Computed values

| crystal | case | functional | remark | adsorption energy (negative if bound) [eV] |
|---|---|---|---|---|
| EtI adsorbed on amorphous SiO2 with 4.1 OH per nm² | coverage 0.69 per nm², intact | RPBE-D3//r2SCAN+rVV10 | the same calculation in r2SCAN+rVV10 missed its lab check; one small patch, and a learned potential made the glass; the surface is metastable, as it has a lower form | -0.78 |